Task: estimate the r2SCAN+rVV10, averaged at 300 K result for monoclinic lithium zirconium oxide [C2/c, no. 15].
Answer: mean hole mass 2.30 mₑ

Task: estimate the DFT (r2SCAN) result for Ra3Ga2N4 [Pnna].
Answer: electronic permittivity 6.61, lowest optical vibration at Γ 22 cm⁻¹, highest vibration at Γ, with the longitudinal shift 598 cm⁻¹ and mean frequency of the polar vibrations 47 cm⁻¹

Q: What does r2SCAN+rVV10 give for Ba2NF [R-3m, no. 166]?
A: The computed band gap is 1.10 eV.

Q: What does DFT (r2SCAN) give for LiRu2Rh [P3m1, no. 156] (remark: the magnetic order is undecided)?
A: The largest atomic moment is 0.35 μB, the magnetisation is 0.03 T, the size of the spin polarisation at Fermi level is 7 % and the lead of parallel spins over the best other order is -0.1 meV per magnetic atom.

Q: What does hybrid DFT (HSE06) give for InAsO4 [I-4]?
A: The volume is 19.8 Å³ per atom.

Q: What does hybrid DFT (HSE06) give for barium metatitanate [I-43m, no. 217]?
A: The computed least direct gap is 3.71 eV.
Experimentally, BaTiO3 (tetragonal, P4mm) has a smallest direct gap of 3.13 eV (single crystal, 298 K, from k^2 extrapolation, optical absorption edge).

Task: estimate the G0W0@r2SCAN result for Zn2GeSiAs4 [C2, no. 5] (start: r²SCAN).
Answer: least direct gap by G0W0 from r2SCAN 1.67 eV and excess of the least direct gap over the band gap by G0W0 from r2SCAN 0.00 eV

Task: estimate the a learned potential, quasi-harmonic to first order, on a structure that the potential relaxed and DFT didn't result for NaCuTe [P-6m2, no. 187].
Answer: mean linear thermal expansion at 300 K by a learned potential 22.3 10⁻⁶/K, mean Grüneisen parameter at 300 K by a learned potential 1.28, thermal pressure coefficient at 300 K by a learned potential 2.09 MPa/K, thermal expansion along a at 300 K by a learned potential 9.7 10⁻⁶/K, thermal expansion along b at 300 K by a learned potential 9.7 10⁻⁶/K and thermal expansion along c at 300 K by a learned potential 47.3 10⁻⁶/K

Task: estimate the PBEsol, from the optical spectrum result for BaNiBeP2 [I-4m2, no. 119] (wavelength: 800, thickness: 10).
Answer: plasma energy of the free electrons 4.18 eV

Q: What does DFT (r2SCAN) give for LaAgCd [P-6m2, no. 187]?
A: The formation energy is -0.36 eV per atom.

Task: estimate the QSGW with the vertex result for NaSrSbF6 [P3, no. 143].
Answer: band gap by QSGW with the vertex 8.70 eV and least direct gap by QSGW with the vertex 9.15 eV

Q: What does DFT (r2SCAN) give for Zn2(SO4)S [P21]?
A: The formation energy is -1.36 eV per atom.